Simulation summary

Calculations on a (110) surface slab of CuPtHf<sub>2</sub> (about 9 Å thick, with Zn for the outermost Cu) with PBEsol yield a near-Fermi-level density of states (DOS, window half-width ≈ 0.2 eV) of 0.971 states/eV per atom.
Calculations on the Mg<sub>3</sub>Pd(111) surface (Pm-3m, #221) (9.6 Å film) with PBEsol (remark: doubtful) yield a near-Fermi-level density of states (DOS, window half-width ≈ 0.2 eV) of 0.467 states/eV per atom.
With r2SCAN, we obtain for the (101) surface of LaNi2As2 (I4/mmm) (3.8 Å film) a near-Fermi-level density of states (DOS, window half-width ≈ 0.2 eV) of 0.676 states/eV per atom.
With PBE, we obtain for the InBAsBi(11-20) surface (R3m, #160) (6.2 Å film) (remark: doubtful) a near-Fermi-level density of states (DOS, window half-width ≈ 0.2 eV) of 0.298 states/eV per atom.